First-principles data

According to r2SCAN+rVV10, the etch step (*O)3Si(NH2) + H2O(g) → (*O)2Si(NH2)(OH) + *OH (H2O breaking the Si-O back bond) on α-cristobalite SiO2(101) surface with 4.9 single silanols/nm² (1.63 nm² cell) has a zero-point correction to the activation barrier (from the adsorbed state) of 0.00 eV, a zero-point correction to the transition-state energy (relative to the separated reactants) of 0.10 eV, a zero-point correction to the adsorption energy before reaction of 0.11 eV and a zero-point correction to the reaction energy (from the separated reactants to the product) of 0.13 eV.
According to r2SCAN+rVV10, the reaction Si-H* + Hf(NEtMe)4 → Si-Hf(NEtMe)3* + HNEtMe (ligand exchange on a hydrogen-ended surface) on Si(100)-(2×1), with one H on each dimer atom (1.18 nm² cell) (remark: crowded by its periodic images) has a zero-point correction to the activation barrier (from the adsorbed state) of -0.03 eV and a zero-point correction to the transition-state energy (relative to the separated reactants) of -0.03 eV.
According to r2SCAN+rVV10, the reaction H(g) + CH3* → CH2* + H2(g) (abstraction by a radical) at a surface Si atom at a step's edge on otherwise H-covered 4H-SiC(000-1) with bilayer steps (a neighbouring Si bears H, 2.62 nm² cell) has a zero-point correction to the activation barrier (from the adsorbed state) of -0.08 eV, a zero-point correction to the transition-state energy (relative to the separated reactants) of -0.06 eV, a zero-point correction to the adsorption energy before reaction of 0.03 eV and a zero-point correction to the reaction energy (from the separated reactants to the separated products) of -0.09 eV.
At the r2SCAN+rVV10 level, the reaction Br* + H* → HBr(g) (recombinative desorption) at the two atoms of one dimer (Ge-Br and Ge-H) on otherwise H-covered Si(001)-2×1 (2.36 nm² cell) (remark: the saddle may be that of another motion) shows a zero-point correction to the activation barrier of -0.05 eV.
At the r2SCAN+rVV10 level, the etch step (*Ge)3GeCl + H2O(g) → (*Ge)2GeCl(OH) + *GeH (H2O breaking the Ge-Ge back bond) on Cl-terminated Ge(111) (one Cl per surface Ge atom) (1.25 nm² cell) shows a zero-point correction to the activation barrier (from the adsorbed state) of -0.09 eV, a zero-point correction to the transition-state energy (relative to the separated reactants) of -0.06 eV, a zero-point correction to the adsorption energy before reaction of 0.03 eV and a zero-point correction to the reaction energy (from the separated reactants to the product) of 0.00 eV.
According to r2SCAN+rVV10, the reaction Si2H6(g) → SiH3* + SiH3* (dissociative adsorption) at the two atoms of one dimer (bare Si and bare Si) on hydrogen-covered Si(001)-(2×1) surface, apart from the reaction site, with one tin atom directly underneath that site (2.36 nm² cell) has a zero-point correction to the activation barrier (from the adsorbed state) of -0.07 eV, a zero-point correction to the transition-state energy (relative to the separated reactants) of -0.04 eV, a zero-point correction to the adsorption energy before reaction of 0.03 eV and a zero-point correction to the reaction energy (from the separated reactants to the product) of 0.04 eV.
According to r2SCAN+rVV10, the reaction O-H* + Si2H6 → O-SiH3* + SiH4 (first ligand exchange) on hydroxylated α-Al2O3(0001), with 15.3 bridging OH per nm² (1.37 nm² cell) has a zero-point correction to the activation barrier (from the adsorbed state) of -0.05 eV, a zero-point correction to the transition-state energy (relative to the separated reactants) of -0.01 eV, a zero-point correction to the adsorption energy before reaction of 0.04 eV and a zero-point correction to the reaction energy (from the separated reactants to the separated products) of -0.09 eV.